Task: estimate the HSE06@PBE result for InGa5N6 (P31m) (biaxially strained by +2% in the (10-10) plane, cell otherwise fixed).
Answer: theoretical band gap 2.23 eV